r²SCAN run on wurtzite GaN with Lu on 8.33% of the cation sites, (0001) film at -1% biaxial strain, one quasi-random Ga44Lu4N48 cell (remark: the same calculation in r2SCAN+rVV10 missed its lab check) finished: optical permittivity perpendicular to c = 5.45, optical permittivity along c = 5.67
HSE06 run on wurtzite AlN with 25% Zn and 12.5% V on the cation sublattice, cell and ions relaxed to zero stress, single Al30Zn12V6N48 SQS cell (remark: the same calculation in r2SCAN+rVV10 missed its lab check) finished: optical permittivity perpendicular to c = 5.26, optical permittivity along c = 5.69